First-principles data

Formula & System & Theory & Remark & Stable charge across the gap of 4H-SiC [e] \\
\hline
C on Si's site near the interface of nitrided SiO2 on the polar faces of 4H-SiC & 5.6 Å into the amorphous SiO2 from interface 2, the C face, (000-1), of 4H-SiC against nitrided SiO2, at a site bonded to 4 O & TASK & one site in one model; shallow levels aren't counted & 0.00 \\